Simulation summary

Q: What does hybrid DFT (HSE06) give for Cu2FeF9 (P-3m1)?
A: The highest Fe on-site moment magnitude within atom-centered spheres is 4.02 μB and the highest Cu on-site moment magnitude within atom-centered spheres is 1.28 μB.

Task: estimate the hybrid DFT (HSE06) result for Ba3ScGa2O8 (C2/m).
Answer: highest O on-site moment magnitude within atom-centered spheres 0.43 μB

Task: estimate the hybrid DFT (HSE06) result for orthorhombic RbU2O6 (Imma).
Answer: highest U on-site moment magnitude within atom-centered spheres 0.88 μB

Task: estimate the hybrid DFT (HSE06) result for InCr2VO6 (R3).
Answer: highest Cr on-site moment magnitude within atom-centered spheres 2.46 μB and highest V on-site moment magnitude within atom-centered spheres 1.55 μB